* orthorhombic Al6 Cd2 W3 Zn1 (space group Fmmm): PBEsol (remark: doubtful: it relaxed to a cell whose proportions differ from the given one's by over 8%) density of states within about 0.4 eV of the Fermi energy 0.170 states/eV per atom, G_VRH 93.71 GPa, polycrystalline Young's modulus (Hill) 233.6 GPa, highest phonon frequency at q = 0 for the cell used in the calculation 373.1 cm⁻¹, ΔE_mix vs. I4/mmm WZnAl₂ and I4/mmm WCdAl₂ 10.11 meV per atom, ν_H 0.246
* V2STe3 (space group P-3m1): HSE06 density of states within about 0.4 eV of the Fermi energy 0.208 states/eV per atom, spin polarization around the Fermi energy 11.13 %, largest local magnetic moment (spin contribution) 1.416 μB
* tetragonal Br4 Co1 Li1 (space group I-4): LDA density of states within about 0.4 eV of the Fermi energy 0.577 states/eV per atom, largest local magnetic moment (spin contribution) 2.410 μB
* orthorhombic Ag1 Cu3 K4 (space group Pmm2): r2SCAN density of states within about 0.4 eV of the Fermi energy 0.361 states/eV per atom, highest phonon frequency at q = 0 for the cell used in the calculation 239.2 cm⁻¹
* Ag3Cu5 (space group Cmmm): HSE06 density of states within about 0.4 eV of the Fermi energy 0.239 states/eV per atom, highest phonon frequency at q = 0 for the cell used in the calculation 198.7 cm⁻¹
* triclinic Ca1 Sb4 Sr1 (space group P-1), -0.5% biaxial strain in the (001) plane: r2SCAN+rVV10 density of states within about 0.4 eV of the Fermi energy 0.253 states/eV per atom, strain energy 0.358 meV per atom, mean in-plane stress σ_∥ (positive = tensile) -0.431 GPa
* orthorhombic Ga1 Ge1 Mn1 (space group Fmmm): HSE12s density of states within about 0.4 eV of the Fermi energy 0.315 states/eV per atom, spin polarization around the Fermi energy -4.70 %, largest local magnetic moment (spin contribution) 4.425 μB; vs lab value: Ga1 Ge1 Mn1 (Cu2Sb type, P4/nmm): ordered moment = 1.66 μB (for Mn, M(I) site)
* trigonal Mo2 S8 Ta1 W1 (space group P3m1), +1.5% biaxial strain in the (0001) plane, other dimensions held: HSE06+D3(BJ) density of states within about 0.4 eV of the Fermi energy 0.150 states/eV per atom, strain energy 7.637 meV per atom, mean in-plane stress σ_∥ (positive = tensile) 4.670 GPa
* monoclinic Hf1 In2 Zn1 (space group C2/m): HSE06 density of states within about 0.4 eV of the Fermi energy 0.268 states/eV per atom
* monoclinic Al2 Ga1 In3 Sb6 (space group C2/m): HSE06 density of states within about 0.4 eV of the Fermi energy 0.465 states/eV per atom
* Ca2ZnRu2 (space group C2/m): r2SCAN+rVV10 density of states within about 0.4 eV of the Fermi energy 0.411 states/eV per atom
* RuGe2 (space group I4/mcm): PBEsol density of states within about 0.4 eV of the Fermi energy 0.533 states/eV per atom, G_VRH 81.86 GPa, polycrystalline Young's modulus (Hill) 211.9 GPa, c11 290.9 GPa, c12 114.6 GPa, c13 108.3 GPa
* Ba10CaLa (space group I4/mmm), -1% biaxial strain in the (100) plane: HSE06 density of states within about 0.4 eV of the Fermi energy 1.259 states/eV per atom, strain energy 0.820 meV per atom, mean in-plane stress σ_∥ (positive = tensile) -0.194 GPa
* monoclinic C1 Ge1 Si6 (space group Pm): TPSS density of states within about 0.4 eV of the Fermi energy 0.102 states/eV per atom
* orthorhombic Sn (space group Fmmm): LDA density of states within about 0.4 eV of the Fermi energy 0.522 states/eV per atom, highest phonon frequency at q = 0 for the cell used in the calculation 98.35 cm⁻¹, unscreened plasma energy averaged over polarisation directions 11.43 eV, (ρλ)_avg over directions 6.051 10⁻¹⁶ Ω m²
* hexagonal Ni6 Si4 Zr1 (space group P-6m2): HSE06 (remark: doubtful: the average over energy may be far from the value at the Fermi level itself, and can even change the other way) density of states within about 0.4 eV of the Fermi energy 0.350 states/eV per atom
* tetragonal Ca2 N1 Ni1 Pt1 (space group P4/mmm): HSE06 density of states within about 0.4 eV of the Fermi energy 0.292 states/eV per atom
* orthorhombic Ca4 Ga2 Ir1 Ru3 Si2 (space group Fmm2): PBEsol density of states within about 0.4 eV of the Fermi energy 0.528 states/eV per atom, G_VRH 36.09 GPa, polycrystalline Young's modulus (Hill) 90.79 GPa, highest phonon frequency at q = 0 for the cell used in the calculation 382.2 cm⁻¹, ΔE_mix vs. P4mm Ca₂Ir₂GaSi and P4mm Ca₂Ru₂GaSi -12.05 meV per atom, ν_H 0.258
* triclinic Al1 Ga1 Pd2 Te8 (space group P-1): LDA density of states within about 0.4 eV of the Fermi energy 0.469 states/eV per atom
* cubic Au4 Bi3 Sb1 Sr4 (space group P-43m): r2SCAN (remark: doubtful) density of states within about 0.4 eV of the Fermi energy 0.110 states/eV per atom
* monoclinic Ge1 Ta5 (space group P2/m): MS1 density of states within about 0.4 eV of the Fermi energy 0.784 states/eV per atom
* hcp Zn (space group P6₃/mmc): r2SCAN density of states within about 0.4 eV of the Fermi energy 0.229 states/eV per atom, unscreened plasma energy averaged over polarisation directions 8.589 eV, basal-plane Drude plasma energy ħω_p 7.872 eV, intraband plasma frequency ω_p (E ∥ c) 9.869 eV, (ρλ)_avg over directions 9.356 10⁻¹⁶ Ω m², basal-plane resistivity scaling figure of merit (ρ_0λ) 10.81 10⁻¹⁶ Ω m²; vs lab value: plasma energy = 10 eV, plasma energy = 10.01 eV
* YNbSe4 (space group C2/c), +2% biaxial strain in the (010) plane, other dimensions held: PBEsol density of states within about 0.4 eV of the Fermi energy 0.161 states/eV per atom, strain energy 9.285 meV per atom, mean in-plane stress σ_∥ (positive = tensile) 2.992 GPa
* orthorhombic Ir2 O8 Ru1 V1 (space group Immm): LDA+U density of states within about 0.4 eV of the Fermi energy 0.486 states/eV per atom, spin polarization around the Fermi energy -4.92 %, largest local magnetic moment (spin contribution) 1.183 μB
* monoclinic B1 Ga1 Ta2 (space group Cm): HISS density of states within about 0.4 eV of the Fermi energy 0.242 states/eV per atom
* rhombohedral C1 Fe1 N2 (space group R-3m), on the lattice of MnCN2: WC density of states within about 0.4 eV of the Fermi energy 0.628 states/eV per atom, largest local magnetic moment (spin contribution) 3.515 μB
* trigonal Al5 Ga1 N5 P1 (space group P3m1), +1% biaxial strain in the (0001) plane: PBEsol density of states within about 0.4 eV of the Fermi energy 0.081 states/eV per atom, strain energy 2.420 meV per atom, mean in-plane stress σ_∥ (positive = tensile) 3.254 GPa
* orthorhombic Ag4 Pd1 Pt3 (space group C222): r2SCAN density of states within about 0.4 eV of the Fermi energy 0.706 states/eV per atom, highest phonon frequency at q = 0 for the cell used in the calculation 193.6 cm⁻¹, ΔE_mix vs. I41/amd PdAg and I41/amd PtAg -5.109 meV per atom
* CuAl (space group Pmma), on the lattice of AgAl: SOGGA density of states within about 0.4 eV of the Fermi energy 0.287 states/eV per atom, highest phonon frequency at q = 0 for the cell used in the calculation 197.0 cm⁻¹
* Y3LuB4 (space group Cm): LAK density of states within about 0.4 eV of the Fermi energy 0.577 states/eV per atom
* Hf2Nb7 (space group C2/m): PBEsol density of states within about 0.4 eV of the Fermi energy 1.367 states/eV per atom, G_VRH 37.27 GPa, polycrystalline Young's modulus (Hill) 103.8 GPa, highest phonon frequency at q = 0 for the cell used in the calculation 189.2 cm⁻¹, ν_H 0.392, isotropic aggregate V_P 4.545 km s⁻¹
* cubic Al1 Fe1 O2 Sc6 (space group Fm-3m): PBEsol density of states within about 0.4 eV of the Fermi energy 0.883 states/eV per atom, spin polarization around the Fermi energy -24.56 %, G_VRH 72.91 GPa, polycrystalline Young's modulus (Hill) 179.4 GPa, highest phonon frequency at q = 0 for the cell used in the calculation 492.2 cm⁻¹, largest local magnetic moment (spin contribution) 2.641 μB